Computed values

Crystal & Space group & Theory & Remark & Cell volume per atom [Å3/atom] \\
\hline
Co3NiAg2Al15 & Cm & EAM (force field) & doubtful: it relaxed to a cell whose proportions differ from the given one's by over 8% & 15.6 \\